r²SCAN+rVV10 gives the (1-10) surface of Li2Mg2Hg3Al2S9 (P1) a surface energy of 0.67 J/m².
r2SCAN gives the (111) face of Cu1 Rb1 Si2 (Fd-3m) a surface energy of 0.63 J/m².
r2SCAN gives the (110) face of Cu1 Ni7 Si16 (Fm-3m) (spin-paired calculation) a surface energy of 1.16 J/m².
r2SCAN predicts that the (100) surface of Ag2PbMgS4 (I-4) (remark: may be polar) has a surface energy of 0.52 J/m².
r2SCAN gives the (10-11) face of Br12 Cr1 Zr6 (R-3) (spin-paired calculation) a surface energy of 0.07 J/m².
r2SCAN predicts that the (111) face of B1 P1 Si2 (I-42d) (remark: may be polar) has a surface energy of 1.86 J/m².
r²SCAN+rVV10 predicts that the (210) face of CuAu-ordered InGaSb2 has a surface energy of 0.65 J/m².
LDA gives the (101) surface of LaPt2Au3 (Imm2) a surface energy of 1.45 J/m².
r2SCAN predicts that the (21-2) surface of YMg5 (P21/m) has a surface energy of 0.87 J/m².
r²SCAN+rVV10 gives the (11-3) surface of Sr2CdS3 (P2/m) a surface energy of 0.59 J/m².
r2SCAN gives the (11-20) face of Ca3 Mg1 O6 Zr1 (R-3c) a surface energy of 0.99 J/m².
r2SCAN predicts that the (001) face of Hg1 V1 W1 (P4/nmm) has a surface energy of 0.61 J/m².
r2SCAN predicts that the (111) face of Al2 Be15 P32 Si15 (P-4) (remark: may be polar) has a surface energy of 1.47 J/m².
r2SCAN gives the (331) face of Hg2 O7 Ta2 (Fd-3m) a surface energy of 1.19 J/m².
r2SCAN gives the (12-32) surface of Sr15SiO16 (R3m) (remark: may be polar) a surface energy of 0.73 J/m².
r2SCAN gives the (211) face of Ba12 Pd1 S28 Zn11 Zr2 (Cm) (remark: may be polar) a surface energy of 0.54 J/m².